[B1WC] Nb2 O7 Sr2 (C2/m): computed smallest direct gap = 5.701 eV [experiment: Nb2 O7 Sr2 (layered perovskite, Cmc21): band gap = 3.9 eV]
[HSE06] S5 Se1 Sn7 Te1 (R3m), on the lattice of Pb7S5SeTe: computed smallest direct gap = 0.537 eV
[r²SCAN+D4] C7H4F2Se (P21/m): computed smallest direct gap = 1.478 eV
[B3LYP] Se3 Y2 (R-3): computed smallest direct gap = 3.499 eV